First-principles data

Ti2PtAs2 [P63/mmc, hexagonal] by r2SCAN meta-GGA -> electron occupation of the 3d subshell per titanium atom 2.9, occupied Ti 3d band center relative to the Fermi level -2.16 eV, electron occupation of the 5d subshell per platinum atom 8.8, occupied Pt 5d band center relative to the Fermi level -4.76 eV, electron occupation of the 4s subshell per arsenic atom 1.6, occupied As 4s band center relative to the Fermi level -12.48 eV
Fe3TeO8 [P2, monoclinic] by r2SCAN+U -> electron occupation of the 3d subshell per iron atom 5.6, centre of gravity of the occupied Fe 3d states with respect to the top of the valence band -5.65 eV, electron occupation of the 5s subshell per tellurium atom 0.7, centre of gravity of the occupied Te 5s states with respect to the top of the valence band -10.11 eV, electron occupation of the 5p subshell per tellurium atom 1.2, centre of gravity of the occupied Te 5p states with respect to the top of the valence band -5.91 eV
RaFeTeO6 [P312, trigonal] by r2SCAN+U -> electron occupation of the 3d subshell per iron atom 5.6, centre of gravity of the occupied Fe 3d states with respect to the top of the valence band -5.81 eV, electron occupation of the 5s subshell per tellurium atom 0.7, centre of gravity of the occupied Te 5s states with respect to the top of the valence band -9.62 eV, electron occupation of the 5p subshell per tellurium atom 1.2, centre of gravity of the occupied Te 5p states with respect to the top of the valence band -5.47 eV
Sr2ZrVO6 [P-1, triclinic] by r2SCAN+U -> electron occupation of the 4d subshell per zirconium atom 1.9, centre of gravity of the occupied Zr 4d states with respect to the top of the valence band -4.27 eV, electron occupation of the 3d subshell per vanadium atom 2.9, centre of gravity of the occupied V 3d states with respect to the top of the valence band -3.60 eV, electron occupation of the 2p subshell per oxygen atom 5.1, centre of gravity of the occupied O 2p states with respect to the top of the valence band -3.29 eV
YIrSn2 [Cmcm] by r2SCAN meta-GGA -> electron occupation of the 5p subshell per tin atom 2.7, occupied Sn 5p band center relative to the Fermi level -3.86 eV
Ca2Ni3RuAs4 [P-4m2, tetragonal] by r2SCAN meta-GGA -> electron occupation of the 3d subshell per nickel atom 8.9, occupied Ni 3d band center relative to the Fermi level -2.26 eV, electron occupation of the 4d subshell per ruthenium atom 7.5, occupied Ru 4d band center relative to the Fermi level -2.58 eV, electron occupation of the 4s subshell per arsenic atom 1.7, occupied As 4s band center relative to the Fermi level -11.91 eV
NbFeRuAl [F-43m, cubic] by r2SCAN meta-GGA -> electron occupation of the 4d subshell per niobium atom 4.1, centre of gravity of the occupied Nb 4d states with respect to the top of the valence band -3.17 eV, electron occupation of the 3d subshell per iron atom 7.0, centre of gravity of the occupied Fe 3d states with respect to the top of the valence band -1.58 eV, electron occupation of the 4d subshell per ruthenium atom 7.4, centre of gravity of the occupied Ru 4d states with respect to the top of the valence band -2.94 eV
Ti2AuGa3 [Imm2, orthorhombic] by r2SCAN meta-GGA -> electron occupation of the 4p subshell per gallium atom 2.5, occupied Ga 4p band center relative to the Fermi level -4.07 eV